First-principles data

According to DFT (PBEsol), orthorhombic Y2Fe4Si3Ge [Amm2, No. 38] (remark: without LO-TO splitting) has a highest zone-center phonon of 432 cm-1.